Simulation summary

Σ11(113) grain boundary in Cu with O at interstitial site 1 (3-fold supercell) | PET-MAD (a learned potential) | per-defect segregation energy -0.675 eV | grain-boundary energy γGB 0.00298 J/m^2 | grain boundary excess volume 0.307 Å
Σ7 twist (0001) grain boundary in Ru with S for its roomy atom and S for its tight atom | PET-MAD (a learned potential) | per-defect segregation energy -1.10 eV | grain-boundary energy γGB 0.297 J/m^2 | grain boundary excess volume 0.654 Å